With r2SCAN+U, we obtain for CoLaBaO4 (Cm) an ω_p of 2.08 eV, a root-mean-square Fermi velocity of 4.41 ×10⁵ m/s, a product of electrical resistivity ρ and carrier mean free path λ of 51.2 ×10⁻¹⁶ Ω m², an ω_p,min of 0.59 eV, a ħω_p (max) of 2.52 eV and a ρλ product along the best axis of 35.0 ×10⁻¹⁶ Ω m².

Calculations on Ba3Cu2Ga2 (C2/m) with DFT (r2SCAN) yield a (ρλ)_max (worst transport axis) of 46.4 ×10⁻¹⁶ Ω m².

Calculations on CsSnBi (P63mc) with r2SCAN+rVV10 yield a calculated smallest same-k valence-to-conduction gap with SOC of 0.18 eV.

Calculations on Cu6TaO8 (F222) with r2SCAN+U yield a mean atomic volume of 12.7 Å³ per atom.

With DFT (r2SCAN), we obtain for AlAg11Ca (C2/m) an average Bader volume of Ca of 15.0 Å³, an average Bader volume of Ag of 19.7 Å³ and an average Bader volume of Al of 11.0 Å³.

Calculations on Mg2Y6C (C2/m) with DFT (r2SCAN) yield an absorption cross section per unit volume of a small sphere in water from 400 to 700 nm of 22 μm²/μm³ and an absorption cross section per unit volume of a small sphere in water from 700 to 1350 nm of 6.7 μm²/μm³.

With DFT (r2SCAN), we obtain for IrNi2 (Cmcm) a DOS(E_F) (with SOC) of 1.32 per eV per atom and a binding energy per atom relative to free atoms (SOC included) of 5.10 eV atom⁻¹.

With DFT (r2SCAN), we obtain for Ga3Ti3Sc (P63/m) a first-neighbor distance r(Ti–Ga) of 2.61 Å and a first-neighbor distance r(Sc–Ga) of 2.85 Å.

Calculations on PuHg2CsBr8 (P-1) with r2SCAN+rVV10 shifted to the HSE06 gap yield a refractive index in the long-wavelength limit of 1.87, a high-frequency dielectric constant ε_∞ of 3.51, an index of refraction at 589 nm of 1.92, a long-wavelength Δn of 0.147, a birefringence value (Δn) at λ = 589 nm of 0.162 and an Abbe no. of 24.

Calculations on WScC2 (P63/mmc) with DFT (r2SCAN) yield an ω_p of 4.22 eV, a root-mean-square Fermi velocity of 3.17 ×10⁵ m/s, a product of electrical resistivity ρ and carrier mean free path λ of 9.66 ×10⁻¹⁶ Ω m², an ω_p,min of 3.24 eV, a ħω_p (max) of 4.63 eV and a ρλ product along the best axis of 7.66 ×10⁻¹⁶ Ω m².

With r2SCAN+rVV10, we obtain for C16H14N4O4 (P-1) an average Bader volume of C of 8.8 Å³, an average Bader volume of H of 6.0 Å³, an average Bader volume of O of 15.6 Å³ and an average Bader volume of N of 12.9 Å³.

With DFT (r2SCAN), we obtain for PdIr2Nb3 (P4/mmm) an E_form of -0.50 eV atom⁻¹.

With DFT (r2SCAN), we obtain for Zn5Ir6Ge (Cmmm) a Bader partial charge averaged over Ir sites of -0.66 e, a Bader partial charge averaged over Zn sites of 0.63 e and a Bader partial charge averaged over Ge sites of 0.77 e.

With r2SCAN+rVV10, we obtain for Bi2SrBa3S (Immm) a mean atomic volume of 42.0 Å³ per atom.

With DFT (r2SCAN), we obtain for InFe8Ti3 (R3m) a mean atomic volume of 13.6 Å³ per atom.

Calculations on PtNiTiMg (F-43m) with DFT (r2SCAN) yield an imaginary part of the interband dielectric function at 3 eV of 16 and an imaginary part of the interband dielectric function at 5 eV of 6.1.

With r2SCAN+rVV10, we obtain for UCd2Na3Se6 (C2/m) a U spin moment magnitude (with SOC) of 1.23 Bohr magnetons.

Calculations on AuCuK2Cl6 (I4/mmm) with r2SCAN+rVV10 shifted to the HSE06 gap yield a refractive index in the long-wavelength limit of 3.93, a high-frequency dielectric constant ε_∞ of 15.4, a long-wavelength Δn of 2.531, a birefringence value (Δn) at λ = 589 nm of 1.590, an optical absorption edge at 1 μm⁻¹ (direct transitions only) of 0.61 eV and a calculated excess of the optical onset over the energy gap of 0.11 eV.

Calculations on SrTiIr (P4/nmm) with DFT (r2SCAN) yield a density of states at the Fermi energy of 1.10 per eV per atom.

Calculations on Bi2Sr4O (I4mm) with r2SCAN+rVV10 yield an elastic constant C11 of 89.2 GPa, an elastic constant C12 of 21.8 GPa, an elastic constant C13 of 23.9 GPa, an elastic constant C33 of 49.8 GPa, an elastic constant C44 of 24.7 GPa and an elastic constant C66 of 36.0 GPa.

Calculations on TaNi7As2 (I4/mmm) with DFT (r2SCAN) yield a relative change in magnetic moment per unit volumetric strain, (dM/M)/(dV/V) of 2.27 and a bulk modulus of elasticity of 184 GPa.

Calculations on Ga3RuSc3Si2 (P-62m) with DFT (r2SCAN) yield a wavelength of the reflectance dip of 600 nm and a minimum reflectance of the dip of 46 %.

With DFT (r2SCAN), we obtain for Ta2PbLi2O7 (I4/mmm) a principal component of the electric field gradient at the tantalum site of -7.47 ×10²¹ V/m², a η_Q(Ta) of 0.00, an absolute value of the nuclear quadrupole coupling constant of tantalum of 572 MHz and a highest Ta NQR frequency of 123 MHz.

With r2SCAN+U, we obtain for URaKO4 (I4mm) a U spin moment magnitude (with SOC) of 0.81 Bohr magnetons.